* ZrTaNbN (P4mm), 1 + 1 superlattice: DFT-LDA density of states within about 0.4 eV of the Fermi energy 0.749 states/eV per atom